| Crystal | System | Functional | Remark | Result |
|---|---|---|---|---|
| silver at the coincidence-lattice interface of molybdenum (110) with the tantalum-terminated (0001) face of WC-type TaN | substituting on the most compressed Mo site, one solute atom per 1.05 nm², matched at 15:14 surface cells, rotated by 0.4°, TaN strained by 1.4% and -0.7% | DFT-r2SCAN | not checked against measurements; an idealized interface, with no sites tried inside the TaN | segregation energy from a substitutional site in bulk Mo (negative if bound) 0.23 eV |
| amorphous InZnO_x (In/Zn = 1/2) | Zn atom (bonded to 4 O; 3.97 Å from the defect) at an O vacancy holding one H (charge +1; as H on metal; the missing O was bonded to 2 In and 1 Zn; nearest metals Zn at 1.8 Å, In at 2.0 Å, In at 2.3 Å, In at 3.2 Å and Zn at 3.5 Å) | DFT-r2SCAN | not checked against measurements; a learned potential made the glass; without the cell's charged background, about 0.2 eV higher per unit of positive charge; with the core hole its sign may differ | initial-state Zn 1s binding-energy shift (relative to its element's mean in the defect-free film) 0.06 eV; initial-state Zn 1s binding-energy shift (relative to the same atom without the defect) -0.12 eV |